r²SCAN+rVV10 run on Y3AuS (No. 62) finished: ΔE_f = -1.31 eV atom⁻¹